DFT results

## Nb2S9 [P-1, triclinic], small hole polaron
r2SCAN+rVV10 results
trapping energy: 0.09 eV
level above valence band: 0.29 eV
distortion energy: 0.20 eV

## Mg2ZnTe3 [Cc, monoclinic], excess electron self-trapped as a small polaron
r2SCAN+rVV10 results
remark: no self-trapped carrier was found
trapping energy: 0.00 eV

## chalcopyrite CuGaS2 [I-42d], self-trapped hole
r2SCAN results
remark: no self-trapped carrier was found
trapping energy: 0.00 eV

## Rb3Ac2BiS6 [C2/m, monoclinic], small hole polaron
r2SCAN+rVV10 results
trapping energy: 0.32 eV
level above valence band: 0.73 eV
distortion energy: 0.41 eV

## Hf2N2Se [P6_3/mmc, hexagonal], excess electron self-trapped as a small polaron
r2SCAN results
remark: no self-trapped carrier was found
trapping energy: 0.00 eV

## Cu2ZnGeSe2S2 [Pmn2_1, orthorhombic], excess electron self-trapped as a small polaron
r2SCAN results
remark: no self-trapped carrier was found
trapping energy: 0.00 eV

## rutile HfO2 [P4_2/mnm, tetragonal], excess electron self-trapped as a small polaron
r2SCAN results
trapping energy: 0.15 eV
level below conduction band: 1.00 eV
distortion energy: 0.85 eV

## β-Cs2I4O11, excess electron self-trapped as a small polaron
r2SCAN results
trapping energy: 1.68 eV
level below conduction band: 3.49 eV
distortion energy: 1.81 eV
hopping barrier: 0.70 eV

## In4As3P [P-43m, cubic], small hole polaron
r2SCAN+rVV10 results
remark: no self-trapped carrier was found
trapping energy: 0.00 eV

## BaZr(BO3)2 [R-3, rhombohedral], small hole polaron
r2SCAN results
trapping energy: 0.74 eV
level above valence band: 2.05 eV
distortion energy: 1.31 eV

## BiCuPtS3 [P212121], self-trapped hole
r2SCAN results
remark: no self-trapped carrier was found
trapping energy: 0.00 eV

## CdMoTeO6 [P-421m], self-trapped electron
r2SCAN+rVV10 results
trapping energy: 0.66 eV
level below conduction band: 1.62 eV
distortion energy: 0.96 eV
hopping barrier: 0.33 eV

## Cs3Pr2PmS6 [C2/m, monoclinic], excess electron self-trapped as a small polaron
r2SCAN+rVV10 results
remark: no self-trapped carrier was found
trapping energy: 0.00 eV

## Cu3In2GaSe6 [C2, monoclinic], small hole polaron
r2SCAN results
remark: no self-trapped carrier was found
trapping energy: 0.00 eV

## Cu2HgSiTe2Se2 [C2, monoclinic], small hole polaron
r2SCAN+rVV10 results
remark: no self-trapped carrier was found
trapping energy: 0.00 eV

## KH4F5 [I4_1/a, tetragonal], excess electron self-trapped as a small polaron
r2SCAN results
remark: no self-trapped carrier was found
trapping energy: 0.00 eV

## wurtzite GaAs [P6_3mc, hexagonal], excess electron self-trapped as a small polaron
r2SCAN results
remark: no self-trapped carrier was found
trapping energy: 0.00 eV

## RuGa3 [P4_2/mnm, tetragonal], small hole polaron
r2SCAN results
remark: no self-trapped carrier was found
trapping energy: 0.00 eV

## CuCdGaS3 [Cm, monoclinic], small hole polaron
r2SCAN results
remark: no self-trapped carrier was found
trapping energy: 0.00 eV

## Ag2In2Se3S [C2, monoclinic], excess electron self-trapped as a small polaron
r2SCAN+rVV10 results
remark: no self-trapped carrier was found
trapping energy: 0.00 eV

## CsTaB2O6 [Pmn2_1, orthorhombic], small hole polaron
r2SCAN results
trapping energy: 1.06 eV
level above valence band: 2.61 eV
distortion energy: 1.55 eV
hopping barrier: 0.61 eV

## Sr2Sc2(B2O5)(BO3)2 [P-1], self-trapped hole
r2SCAN results
trapping energy: 0.91 eV
level above valence band: 2.22 eV
distortion energy: 1.31 eV
hopping barrier: 0.37 eV

## monoclinic La2SiO5, small hole polaron
r2SCAN results
trapping energy: 0.65 eV
level above valence band: 1.66 eV
distortion energy: 1.01 eV
hopping barrier: 0.09 eV

## SrCa2Te3 [Immm], self-trapped electron
r2SCAN+rVV10 results
remark: no self-trapped carrier was found
trapping energy: 0.00 eV

## tetradymite-type Sb2Te2Se, small hole polaron
r2SCAN+rVV10 results
remark: no self-trapped carrier was found
trapping energy: 0.00 eV

## Ba2ZrTiO6 [Fm-3m, cubic], small hole polaron
r2SCAN results
trapping energy: 0.27 eV
level above valence band: 1.09 eV
distortion energy: 0.82 eV

## HgCd3Te4 [P-4m2, tetragonal], small hole polaron
r2SCAN+rVV10 results
remark: no self-trapped carrier was found
trapping energy: 0.00 eV

## C10H12CdN4O4 [P-1, triclinic], small hole polaron
r2SCAN+rVV10 results
trapping energy: 0.65 eV
level above valence band: 1.80 eV
distortion energy: 1.15 eV
hopping barrier: 0.65 eV

## WZ AlAs, small hole polaron
r2SCAN results
remark: no self-trapped carrier was found
trapping energy: 0.00 eV

## La2(SeO3)3 [Pnma, orthorhombic], excess electron self-trapped as a small polaron
r2SCAN results
trapping energy: 1.40 eV
level below conduction band: 3.63 eV
distortion energy: 2.23 eV
hopping barrier: 0.91 eV

## AlICl6 [P2_1, monoclinic], excess electron self-trapped as a small polaron
r2SCAN+rVV10 results
trapping energy: 1.33 eV
level below conduction band: 2.48 eV
distortion energy: 1.15 eV

## CuNbO3 [C2/m, monoclinic], excess electron self-trapped as a small polaron
r2SCAN results
trapping energy: 0.23 eV